DFT results

r2SCAN meta-GGA run on a-InGaZnO4 (cooling rate 270 K/ps), O vacancy (charge +1; the missing O was bonded to 1 In and 2 Ga; nearest metals Ga at 1.5 Å, Ga at 1.7 Å, In at 2.4 Å, In at 3.4 Å and In at 3.7 Å) (remark: not checked against measurements; a learned potential made the glass; this form is never the stable one in HSE06) finished: square root of the second central moment of the full EPR spectrum due to In, Ga and H hyperfine interactions = 58.4 mT, standard deviation of the full EPR spectrum due to In, Ga and H hyperfine splittings excluding the largest-contributing nucleus = 30.8 mT, spin-density participation ratio normalised to a cell of about 170 atoms = 0.051
LAK on r2SCAN geometries run on a-In-Zn-O (cation ratio In:Zn = 1:3), interstitial H (charge 0; as H on metal; nearest metals Zn at 1.7 Å, Zn at 1.8 Å, Zn at 2.5 Å, Zn at 2.8 Å and Zn at 2.8 Å) (remark: not checked against measurements; a learned potential made the glass; the structure isn't a minimum in HSE06; this form is never the stable one in HSE06) finished: square root of the second central moment of the full EPR spectrum due to In, Ga and H hyperfine interactions = 12.5 mT, standard deviation of the full EPR spectrum due to In, Ga and H hyperfine splittings excluding the largest-contributing nucleus = 4.1 mT, spin-density participation ratio normalised to a cell of about 150 atoms = 0.077
HSE06 on r2SCAN geometries run on a-Ga-Zn-O (cation ratio Ga:Zn = 5:1), O vacancy holding one H (charge 0; as H on metal; the missing O was bonded to 2 Ga and 1 Zn; nearest metals Ga at 1.9 Å, Ga at 2.0 Å, Zn at 2.3 Å, Ga at 3.2 Å and Ga at 3.3 Å) (remark: not checked against measurements; a learned potential made the glass; it may ionize in a larger cell; this form is never the stable one in HSE06) finished: square root of the second central moment of the full EPR spectrum due to In, Ga and H hyperfine interactions = 195.3 mT, standard deviation of the full EPR spectrum due to In, Ga and H hyperfine splittings excluding the largest-contributing nucleus = 2.5 mT, spin-density participation ratio normalised to a cell of about 170 atoms = 0.016
LAK on r2SCAN geometries run on a-In-Zn-O (cation ratio In:Zn = 1:5), O vacancy (charge +1; the missing O was bonded to 1 In and 4 Zn; nearest metals Zn at 2.0 Å, Zn at 2.0 Å, Zn at 2.0 Å, In at 2.5 Å and Zn at 2.7 Å) (remark: not checked against measurements; a learned potential made the glass; it may ionize in a larger cell; this form is never the stable one in HSE06) finished: square root of the second central moment of the full EPR spectrum due to In, Ga and H hyperfine interactions = 9.7 mT, standard deviation of the full EPR spectrum due to In, Ga and H hyperfine splittings excluding the largest-contributing nucleus = 7.0 mT, spin-density participation ratio normalised to a cell of about 150 atoms = 0.099
HSE06 on r2SCAN geometries run on a-InGaZnO (In:Ga:Zn = 1:3:2), interstitial H (charge 0; as H on metal; nearest metals Zn at 1.9 Å, In at 2.2 Å, Ga at 2.2 Å, Ga at 3.1 Å and Ga at 3.3 Å) (remark: not checked against measurements; a learned potential made the glass; the structure isn't a minimum in HSE06; this form is never the stable one in HSE06) finished: square root of the second central moment of the full EPR spectrum due to In, Ga and H hyperfine interactions = 30.7 mT, standard deviation of the full EPR spectrum due to In, Ga and H hyperfine splittings excluding the largest-contributing nucleus = 19.6 mT, spin-density participation ratio normalised to a cell of about 170 atoms = 0.027
r2SCAN meta-GGA run on amorphous Ga-Zn oxide (Ga:Zn = 1:1), O vacancy (charge +1; the missing O was bonded to 2 Ga and 1 Zn; nearest metals Ga at 1.5 Å, Ga at 2.0 Å, Zn at 2.1 Å, Ga at 3.3 Å and Ga at 3.4 Å) (remark: not checked against measurements; a learned potential made the glass; this form is never the stable one in HSE06) finished: square root of the second central moment of the full EPR spectrum due to In, Ga and H hyperfine interactions = 55.1 mT, standard deviation of the full EPR spectrum due to In, Ga and H hyperfine splittings excluding the largest-contributing nucleus = 2.3 mT, spin-density participation ratio normalised to a cell of about 160 atoms = 0.045
LAK on r2SCAN geometries run on a-InGaZnO (In:Ga:Zn = 5:1:3), O vacancy (charge +1; the missing O was bonded to 3 In and 1 Zn; nearest metals Zn at 1.8 Å, In at 2.2 Å, In at 2.3 Å, In at 2.5 Å and In at 3.6 Å) (remark: not checked against measurements; a learned potential made the glass; it may ionize in a larger cell; this form is never the stable one in HSE06) finished: square root of the second central moment of the full EPR spectrum due to In, Ga and H hyperfine interactions = 54.4 mT, standard deviation of the full EPR spectrum due to In, Ga and H hyperfine splittings excluding the largest-contributing nucleus = 16.6 mT, spin-density participation ratio normalised to a cell of about 170 atoms = 0.070
LAK on r2SCAN geometries run on a-InGaZnO (In:Ga:Zn = 4:1:1), O vacancy holding one H (charge 0; with one electron trapped on metals) (remark: not checked against measurements; a learned potential made the glass; such forms are almost never the stable ones; most sites may ionize in a larger cell; some sites aren't minima in HSE06; some sites ionize in HSE06) finished: standard deviation of the full EPR spectrum due to In, Ga and H hyperfine coupling, averaged over 7 sites = 225.5 mT, minimum standard deviation of the full EPR spectrum due to In, Ga and H hyperfine coupling among 7 sites = 81.6 mT, σ of the entire EPR pattern (In, Ga and H hfs), max of 7 sites = 502.7 mT, site-to-site scatter (1σ, 7 sites) in the standard deviation of the entire EPR pattern arising from In, Ga and H hyperfine interactions = 156.4 mT
HSE06 on r2SCAN geometries run on a-In-Ga-O (cation ratio In:Ga = 1:5), O vacancy holding one H (charge 0; as H on metal; the missing O was bonded to 1 In and 2 Ga; nearest metals Ga at 1.8 Å, In at 2.1 Å, Ga at 2.7 Å, Ga at 3.5 Å and Ga at 3.6 Å) (remark: not checked against measurements; a learned potential made the glass; it may ionize in a larger cell; this form is never the stable one in HSE06) finished: square root of the second central moment of the full EPR spectrum due to In, Ga and H hyperfine interactions = 588.6 mT, standard deviation of the full EPR spectrum due to In, Ga and H hyperfine splittings excluding the largest-contributing nucleus = 31.7 mT, spin-density participation ratio normalised to a cell of about 180 atoms = 0.031
LAK on r2SCAN geometries run on a-Ga-Zn-O (cation ratio Ga:Zn = 1:5), O vacancy holding one H (charge 0; as H on metal; the missing O was bonded to 1 Ga and 3 Zn; nearest metals Ga at 1.7 Å, Zn at 2.0 Å, Zn at 2.0 Å, Zn at 2.2 Å and Zn at 3.1 Å) (remark: not checked against measurements; a learned potential made the glass; this form is never the stable one in HSE06) finished: square root of the second central moment of the full EPR spectrum due to In, Ga and H hyperfine interactions = 64.1 mT, standard deviation of the full EPR spectrum due to In, Ga and H hyperfine splittings excluding the largest-contributing nucleus = 1.5 mT, spin-density participation ratio normalised to a cell of about 150 atoms = 0.050
HSE06 on r2SCAN geometries run on a-In-Ga-O (cation ratio In:Ga = 1:2), O vacancy holding one H (charge 0; as H on metal; the missing O was bonded to 2 Ga; nearest metals Ga at 1.6 Å, Ga at 1.9 Å, Ga at 2.6 Å, In at 3.2 Å and Ga at 3.5 Å) (remark: not checked against measurements; a learned potential made the glass; it may ionize in a larger cell; this form is never the stable one in HSE06) finished: square root of the second central moment of the full EPR spectrum due to In, Ga and H hyperfine interactions = 153.5 mT, standard deviation of the full EPR spectrum due to In, Ga and H hyperfine splittings excluding the largest-contributing nucleus = 12.2 mT, spin-density participation ratio normalised to a cell of about 180 atoms = 0.020
HSE06 on r2SCAN geometries run on a-Ga-Zn-O (cation ratio Ga:Zn = 2:1), interstitial H (charge 0; as H on metal; nearest metals Zn at 1.7 Å, Zn at 2.8 Å, Ga at 3.2 Å, Ga at 3.3 Å and Ga at 3.4 Å) (remark: not checked against measurements; a learned potential made the glass; this form is never the stable one in HSE06) finished: square root of the second central moment of the full EPR spectrum due to In, Ga and H hyperfine interactions = 18.6 mT, standard deviation of the full EPR spectrum due to In, Ga and H hyperfine splittings excluding the largest-contributing nucleus = 0.5 mT, spin-density participation ratio normalised to a cell of about 170 atoms = 0.023
r2SCAN meta-GGA run on a-In-Zn-O (cation ratio In:Zn = 1:1), interstitial H (charge 0; as H on metal; nearest metals Zn at 1.8 Å, Zn at 1.8 Å, In at 3.6 Å, In at 3.6 Å and Zn at 3.6 Å) (remark: not checked against measurements; a learned potential made the glass; this form is never the stable one in HSE06) finished: square root of the second central moment of the full EPR spectrum due to In, Ga and H hyperfine interactions = 15.0 mT, standard deviation of the full EPR spectrum due to In, Ga and H hyperfine splittings excluding the largest-contributing nucleus = 3.7 mT, spin-density participation ratio normalised to a cell of about 160 atoms = 0.044
LAK on r2SCAN geometries run on a-Ga-Zn-O (cation ratio Ga:Zn = 1:2), O vacancy (charge +1; the missing O was bonded to 1 Ga and 2 Zn; nearest metals Ga at 1.7 Å, Zn at 1.9 Å, Zn at 2.3 Å, Ga at 3.0 Å and Ga at 3.5 Å) (remark: not checked against measurements; a learned potential made the glass; this form is never the stable one in HSE06) finished: square root of the second central moment of the full EPR spectrum due to In, Ga and H hyperfine interactions = 82.4 mT, standard deviation of the full EPR spectrum due to In, Ga and H hyperfine splittings excluding the largest-contributing nucleus = 1.6 mT, spin-density participation ratio normalised to a cell of about 160 atoms = 0.047
r2SCAN meta-GGA run on a-InGaZnO (In:Ga:Zn = 1:4:1), O vacancy (charge +1; the missing O was bonded to 1 In and 2 Ga; nearest metals Ga at 1.8 Å, Ga at 1.9 Å, In at 2.2 Å, Ga at 3.0 Å and Ga at 3.2 Å) (remark: not checked against measurements; a learned potential made the glass; this form is never the stable one in HSE06) finished: square root of the second central moment of the full EPR spectrum due to In, Ga and H hyperfine interactions = 50.8 mT, standard deviation of the full EPR spectrum due to In, Ga and H hyperfine splittings excluding the largest-contributing nucleus = 22.3 mT, spin-density participation ratio normalised to a cell of about 170 atoms = 0.045
r2SCAN meta-GGA run on amorphous In-Ga-Zn oxide (In:Ga:Zn = 3:1:2), interstitial H (charge 0; as H on metal; nearest metals Zn at 1.7 Å, In at 2.6 Å, In at 2.7 Å, Zn at 3.0 Å and Ga at 3.0 Å) (remark: not checked against measurements; a learned potential made the glass; the structure isn't a minimum in HSE06; this form is never the stable one in HSE06) finished: square root of the second central moment of the full EPR spectrum due to In, Ga and H hyperfine interactions = 20.5 mT, standard deviation of the full EPR spectrum due to In, Ga and H hyperfine splittings excluding the largest-contributing nucleus = 9.9 mT, spin-density participation ratio normalised to a cell of about 170 atoms = 0.034